Simulation summary

Crystal & Symmetry & Case & Theory & Remark & Ionization potential [eV] \\
\hline
Cd4ZnS4Se & R3m & (11-20) surface, 6.1 Å film & r2SCAN+D4 & - & 6.1 \\
SnSeTe & Pnma & (010) surface, 6.0 Å film & WC & - & 4.9 \\
TaIrO$_{4}$ & No. 12 & (100) face, 11.9 Å thick film & OFR2 & - & 6.2 \\
Bi$_{2}$Se$_{2}$Te & - & S$_{\mathrm{Se}}$ (3-fold site) in a sheet, S doping level: 25% & r2SCAN+D4 & doubtful & 5.6 \\
TeO3 & R-3c & (10-10) surface, 7.2 Å film & MS0 & - & 8.5 \\
MgZnO$_{2}$ & No. 129 & (100) face, 4.5 Å thick film & DFT (PBEsol) & - & 4.4 \\
alpha-zirconium diiodide & - & nanosheet, 4-layer slab & HSE06+D3 & - & 4.3 \\
calcium nitride & No. 164 & (11-20) face, 11.5 Å thick film & PBEsol+D3(BJ) & - & 2.9 \\
potassium hexafluoronickelate(IV) & No. 225 & (110) face, 8.6 Å thick film & HISS & - & 11.1 \\
BaLaS$_{2}$F & No. 129 & (100) face, 4.2 Å thick film & DFT (r2SCAN) & - & 5.5 \\
lanthanum zinc titanate & No. 14 & (010) face, 11.2 Å thick film & r2SCAN+rVV10 & - & 6.0 \\
Li$_{2}$BaCaP$_{2}$ & No. 164 & (11-20) face, 6.6 Å thick film & DFT (LDA) & - & 3.1 \\